{"formula": "In3AsS3", "sg": "Cm", "case": "(010) surface, 6.1 Å film", "xc": "rMS-RPBEl", "electron affinity [eV]": 4.19}
{"formula": "Bi₂Ca₂Sr₂S", "sg": "No. 139", "case": "(100) facet, 10.3 Å slab", "xc": "DFT-r2SCAN", "electron affinity [eV]": 2.29}
{"formula": "chalcopyrite GaInSb₂", "case": "(110) facet, 8.9 Å slab", "xc": "MS-PBEl", "electron affinity [eV]": 3.83}
{"formula": "Zn₂Sc₂O₅", "sg": "No. 164", "case": "(101̄0) facet, 8.3 Å slab", "xc": "r²SCAN+D3(BJ)-ATM", "electron affinity [eV]": 3.69}
{"formula": "SnAuSbTe₃", "sg": "No. 11", "case": "(010) facet, 6.4 Å slab", "xc": "mTASK", "electron affinity [eV]": 3.77}
{"formula": "SnGeTe₂", "sg": "No. 8", "case": "(010) facet, 10.7 Å slab", "xc": "optB86b-vdW", "electron affinity [eV]": 4.29}
{"formula": "TlRuF₆", "sg": "No. 166", "case": "(112̄0) facet, 3.9 Å slab", "xc": "HISS", "electron affinity [eV]": 5.78}
{"formula": "AuRbSeS₂", "sg": "No. 15", "case": "(100) facet, 12.1 Å slab", "xc": "MVS", "remark": "doubtful: the cells may differ in a second way, such as a distortion that only some of them made, so their differences needn't come from the stated change", "electron affinity [eV]": 3.11}
{"formula": "In₃NP₂", "sg": "No. 36", "case": "(110) facet, 3.8 Å slab", "xc": "DFT-PBEsol", "electron affinity [eV]": 3.58}
{"formula": "PtFeHf₂Sb₂", "sg": "No. 122", "case": "(110) facet, 4.4 Å slab", "xc": "DFT-r2SCAN", "electron affinity [eV]": 3.87}
{"formula": "Ag2PbMnCl6", "sg": "R-3", "case": "(11-20) surface, 13.3 Å film", "xc": "BEEF-vdW", "electron affinity [eV]": 4.29}
{"formula": "VCoO₄", "sg": "No. 12", "case": "(001) facet, 5.9 Å slab", "xc": "DFT-HSE06", "remark": "doubtful", "electron affinity [eV]": 6.10}